Simulation summary

HSE run on CrSb(PO₄)₂ (#11) finished: sizes of the largest moments within atomic spheres (Cr) = 2.43 μB
r²SCAN run on Zr₂Zn (#140) finished: shear modulus = 31.0 GPa, Young's modulus = 84.7 GPa, Poisson ratio = 0.37, density = 6.87 g/cm³, hydrostatic bulk modulus = 105 GPa, universal anisotropy index = 2.6
r²SCAN+rVV10 run on WMo2Te2Se4 (P3m1) finished: mean electron effective mass = 0.74 m_e
r²SCAN + SOC run on KNa3Cl4 (Cmmm) finished: valence spin splitting = 0.00 meV, valence spin splitting coefficient α = 0.00 eV Å, conduction spin splitting = 0.00 meV, conduction spin splitting coefficient α = 0.00 eV Å
r²SCAN+rVV10 run on NiV₂S₅ (#63) finished: nearest neighbours (Ni–S) = 2.15 Å, nearest neighbours (V–S) = 2.32 Å
r²SCAN run on TlSrVO4 (P212121) finished: gap slope with pressure = -41.4 meV/GPa, calculated gap slope with log volume = 2.67 eV, calculated least direct gap slope with log volume = 2.60 eV, hydrostatic bulk modulus = 64.5 GPa
r²SCAN+rVV10 run on BaAl₂Se₄ (#125) finished: formation energy = -1.52 eV/atom
r²SCAN+rVV10 run on C₂H₆N₄O₄PRb (#43) finished: electrons per atom (filled shells, O 2p) = 4.9, band centre from the valence band top (filled shells, O 2p) = -2.32 eV, electrons per atom (filled shells, N 2p) = 4.2, band centre from the valence band top (filled shells, N 2p) = -4.72 eV, electrons per atom (filled shells, H 1s) = 0.5, band centre from the valence band top (filled shells, H 1s) = -7.20 eV
r²SCAN shifted to the HSE06 gap run on Cs₂AsOF₅ (#107) finished: onset of direct absorption at 1 per μm = 5.56 eV, calculated onset above band gap = 0.14 eV, onset of direct absorption at 10 per μm = 8.14 eV, direct absorption at 589 nm = 0.00 per μm, efficiency of an ideal solar cell 0.5 μm thick by direct absorption = 0.0 %
r²SCAN+rVV10 run on C₆H₁₈Cl₄P₂Si (#14) finished: gap slope with pressure = 104 meV/GPa, calculated gap slope with log volume = -1.24 eV, calculated least direct gap slope with log volume = -1.35 eV, hydrostatic bulk modulus = 12.0 GPa
r²SCAN+rVV10 run on Sr₂Sb₂O₂Te₃ (#12) finished: shear modulus = 20.4 GPa, Young's modulus = 52.0 GPa, Poisson ratio = 0.27, density = 5.71 g/cm³, hydrostatic bulk modulus = 36.5 GPa, universal anisotropy index = 0.94
r²SCAN run on Sr₃CaO₄ (#65) finished: electrons per atom (filled shells, O 2p) = 5.4, band centre from the valence band top (filled shells, O 2p) = -0.86 eV
r²SCAN run on Y₃Au₄Zn₂ (#38) finished: interband ε2 (0.5 eV) = 94, interband ε2 (0.75 eV) = 44, interband ε2 (1 eV) = 32, interband ε2 (1.25 eV) = 21, interband ε2 (1.5 eV) = 16, interband ε2 (2 eV) = 16
r²SCAN+rVV10 run on Ga₂Te₂Se (#9) finished: hole mass (at 7° from c) = 0.50 m_e, hole mass (at 7° from the normal to the bc plane) = 0.94 m_e, hole mass (along b) = 1.9 m_e
r²SCAN+rVV10 run on BiZr₂Se₆ (#12) finished: states at Fermi level with spin-orbit coupling = 0.28 per eV per atom
r²SCAN+rVV10 run on NpOF₃ (#12) finished: electron mass (at 5° from the normal to the bc plane) = 6.2 m_e